{"compound": "aqueous reaction Si(OH)3(CH=CH2) + H2O → CH2(=CH2) + Si(OH)4", "system": "in pure water, 1 M undissociated molecules, continuum solvation only", "method": "PBE0-D3(BJ)/SMD//B3LYP-D4", "remark": "checked against only a few measurements", "ΔrG(25 °C) [kJ/mol]": -96.8}
{"compound": "the gas-phase dissociation Si(NH2)(OMe)3⁺ → Si(NH2)(OMe)2 + OCH3⁺ (rearranged)", "method": "ωB97M-V//ωB97X-D3(BJ)", "remark": "not checked against measurements", "dissociation energy at 0 K [eV]": 3.48}
{"compound": "monoclinic HfO2(001) between TiN(111) electrodes", "system": "Hf atom (bonded to 5 O at 2.02 to 2.40 Å; 2.6 Å into the monoclinic HfO2(001) from the electrode's outer plane) in a stack", "method": "PBEsol ΔSCF on r2SCAN geometries", "remark": "atoms' shifts narrowly missed their lab check; one small model of the interface; a final state screened by an electron from the metal, up to 1 eV under the poorly screened one; the oxide's binding energies are probably too high", "ΔEB(Hf 4f) relative to HfF4 vapor (solid referred to the Fermi level, vapor to the vacuum level) [eV]": -9.10}
{"compound": "gas-phase reaction GaMe2Cl + HF → GaMeFCl + CH4", "method": "ωB97M-V//PBE0-D3(BJ)", "remark": "not checked against measurements; the barrier from the reactants' complex may be much higher", "ΔH^‡ at 298 K for one step, referenced to isolated reactants [kJ/mol]": 36.1, "one-step Gibbs free energy barrier at 298 K and 1 bar relative to the separated reactants [kJ/mol]": 77, "one-step Gibbs free energy barrier at 500 K and 1 bar relative to the separated reactants [kJ/mol]": 105, "one-step Gibbs free energy barrier at 700 K and 1 bar relative to the separated reactants [kJ/mol]": 133}